Crystal & Symmetry & Method & Remark & Result \\
\hline
AlCsSi & P6̄m2 & optB88-vdW & doubtful: the gap is so narrow that the bands may be inverted & hole effective mass (harmonic mean over directions) 0.601 mₑ \\
LiYCl4 & C2/m & r2SCAN+D3(BJ) & doubtful & hole effective mass (harmonic mean over directions) 1.857 mₑ \\
CoCaAgH₆ & F4̄3m & r2SCAN & - & hole effective mass (harmonic mean over directions) 1.512 mₑ \\
HfCdMg₅O₈ & Immm & r2SCAN & doubtful: two programs disagree under PBEsol & hole effective mass (harmonic mean over directions) 1.540 mₑ \\
AlNaSeS & C2 & LDA & doubtful: it relaxed to a cell whose proportions differ from the given one's by over 8% & hole effective mass (harmonic mean over directions) 0.586 mₑ; arithmetic mean of the Voigt and Reuss shear moduli 14.80 GPa; aggregate Young's modulus Y (VRH) 37.50 GPa; frequency of the highest optical mode at Γ in the computed cell 476.4 cm⁻¹; enthalpy of mixing ΔH_mix from the C2/c end members NaAlSe₂ and NaAlS₂ 6.434 meV atom⁻¹; ν_VRH 0.267 \\
AuCs₃SeS & R3c & LDA & - & hole effective mass (harmonic mean over directions) 1.414 mₑ \\
InGeO₃ & P3̄1m & rVV10 & - & hole effective mass (harmonic mean over directions) 0.827 mₑ; arithmetic mean of the Voigt and Reuss shear moduli 38.34 GPa; aggregate Young's modulus Y (VRH) 101.6 GPa; second-order elastic constant C11 189.8 GPa; second-order elastic constant C12 75.46 GPa \\
Fe₂TlNaS₄ & C2 & optB86b-vdW+U & - & hole effective mass (harmonic mean over directions) 0.610 mₑ; max. atomic spin moment m_s 3.526 μB \\
BiSeI & C2/m & LDA & - & hole effective mass (harmonic mean over directions) 0.724 mₑ \\
Li₃PSe₃S & Cm & PBEsol & - & hole effective mass (harmonic mean over directions) 0.969 mₑ; arithmetic mean of the Voigt and Reuss shear moduli 9.37 GPa; aggregate Young's modulus Y (VRH) 25.43 GPa; ν_VRH 0.357; aggregate compressional wave velocity V_P 3.695 km s⁻¹ \\
GaYCO & P6₃mc & PBEsol & - & hole effective mass (harmonic mean over directions) 0.483 mₑ; arithmetic mean of the Voigt and Reuss shear moduli 94.37 GPa; aggregate Young's modulus Y (VRH) 235.7 GPa; second-order elastic constant C11 298.7 GPa; second-order elastic constant C12 81.67 GPa \\
PbZrCaO₅ & P1̄ & EV93 & - & hole effective mass (harmonic mean over directions) 2.460 mₑ \\
Cs2K3LiF6 & C2 & PBEsol & doubtful & hole effective mass (harmonic mean over directions) 3.037 mₑ \\
Sn₂Ca₃GeTe₆ & P1 & AM05 & doubtful & hole effective mass (harmonic mean over directions) 0.088 mₑ \\
Rb4AuHCl2 & P2/m & r2SCAN & doubtful & hole effective mass (harmonic mean over directions) 3.960 mₑ \\
SnTi₂MgSrO₈ & Cm & LAK & - & hole effective mass (harmonic mean over directions) 2.427 mₑ \\
RbK₅Te₂F₂ & I4/mmm & r2SCAN & - & hole effective mass (harmonic mean over directions) 0.737 mₑ; frequency of the highest optical mode at Γ in the computed cell 235.8 cm⁻¹; enthalpy of mixing ΔH_mix from the Pm3̄m end members Rb₃TeF and K₃TeF 4.744 meV atom⁻¹ \\
Al4P2BiSb & P-4m2 & MS0 & doubtful & hole effective mass (harmonic mean over directions) 0.302 mₑ \\
Sn₂Pb₃MgTe₆ & C2/m & PBEsol & - & hole effective mass (harmonic mean over directions) 0.127 mₑ \\
SnZrHfS₆ & Cm & r2SCAN+D3(BJ) & - & hole effective mass (harmonic mean over directions) 0.915 mₑ; frequency of the highest optical mode at Γ in the computed cell 340.9 cm⁻¹; enthalpy of mixing ΔH_mix from the C2/m end members Hf₂SnS₆ and Zr₂SnS₆ 0.225 meV atom⁻¹ \\
Nb₂SrS₆ & C2/m & PBEsol & - & hole effective mass (harmonic mean over directions) 0.557 mₑ; arithmetic mean of the Voigt and Reuss shear moduli 14.31 GPa; aggregate Young's modulus Y (VRH) 38.28 GPa; ν_VRH 0.337; aggregate compressional wave velocity V_P 4.116 km s⁻¹ \\
Na₂RbTeH & P4/mmm & PBEsol & - & hole effective mass (harmonic mean over directions) 0.619 mₑ; arithmetic mean of the Voigt and Reuss shear moduli 12.46 GPa; aggregate Young's modulus Y (VRH) 31.04 GPa; second-order elastic constant C11 37.04 GPa; second-order elastic constant C12 22.81 GPa \\
AlGaB₂N₄ & Amm2 & rMGGAC & - & hole effective mass (harmonic mean over directions) 0.631 mₑ \\
GeGaAsSe & P3m1 & TM & - & hole effective mass (harmonic mean over directions) 0.252 mₑ \\
Pb₂SrTe₃ & P3̄m1 & rev-vdW-DF2 & - & hole effective mass (harmonic mean over directions) 0.197 mₑ; arithmetic mean of the Voigt and Reuss shear moduli 23.10 GPa; aggregate Young's modulus Y (VRH) 57.82 GPa; second-order elastic constant C11 67.71 GPa; second-order elastic constant C12 18.20 GPa \\
ZrCd₂O₄ & Imma & r2SCAN+D3(BJ) & - & hole effective mass (harmonic mean over directions) 1.493 mₑ \\
VN₂F₄ & P1̄ & vdW-DF2 & doubtful & hole effective mass (harmonic mean over directions) 7.391 mₑ \\
InYNa₂O₄ & P2/m & optB86b-vdW & doubtful & hole effective mass (harmonic mean over directions) 1.831 mₑ \\
PdCs₂O₂ & Cmc2₁ & PBEsol & - & hole effective mass (harmonic mean over directions) 1.893 mₑ; arithmetic mean of the Voigt and Reuss shear moduli 17.46 GPa; aggregate Young's modulus Y (VRH) 47.36 GPa; ν_VRH 0.356; aggregate compressional wave velocity V_P 3.413 km s⁻¹ \\
GaZn₂PN₄ & I4̄ & TASK & - & hole effective mass (harmonic mean over directions) 0.985 mₑ \\
Al₂Ag₂S₃Se & C2 & r2SCAN & doubtful & hole effective mass (harmonic mean over directions) 1.160 mₑ \\
AlCdLiTe₃ & Cm & r2SCAN & doubtful & hole effective mass (harmonic mean over directions) 0.834 mₑ \\